First-principles data

When Pb6Sn4Se3STe6 in C2 is calculated with DFT-PBE, the calculated energy gap is 0.0 eV. We ran DFT-r2SCAN on neutral antisite Si on the Rh sublattice (Si(Rh)) in ThRhSi3 in I4mm (25-atom supercell) and found that its average nearest-neighbor outward relaxation at the defect site is 0.110 Å and its greatest distance moved by any host atom is 0.121 Å. When Ge substituting for Sb (Ge(Sb)) in hexagonal Na3Sb (1/6 substitution) is calculated with BLYP+D3(BJ), the net μ_spin per cell is 0.999 Bohr magnetons and the highest spin magnetic moment among all atomic sites is 0.442 Bohr magnetons. When MnZnTe2 in P-3m1 is calculated with DFT-PBE, the mean atomic volume is 24 Å^3/atom.